Simulation summary

| crystal | symmetry | system | theory | remark | result |
|---|---|---|---|---|---|
| MnIr$_2$Al$_3$ | P4/mmm | - | HSEsol | - | density of states within about 0.4 eV of the Fermi level 0.234 states/eV per atom; spin polarisation near the Fermi level -49.17 %; largest spin moment on one atom 3.580 μB |
| CrVO4-type PVO4 | Cmcm | neutral P-on-V antisite, 36-atom cell | PBEsol | not the ground state | density of states within about 0.4 eV of the Fermi level 0.381 states/eV per atom; spin polarisation near the Fermi level 99.99 %; net spin moment of the cell 10 μB; largest spin moment on one atom 1.643 μB |
| Sn$_4$PtS$_8$Se$_2$ | Cm | - | optB88-vdW | - | volume 23.7 Å³ per atom |
| ordered In$_{0.5}$Ga$_{0.5}$S$_{0.5}$Se$_{0.5}$ | Pmn2$_1$ | (100) face, 7.8 Å film | LDA | doubtful: it includes the strain energy of another functional's geometry | surface energy 0.59 J/m² |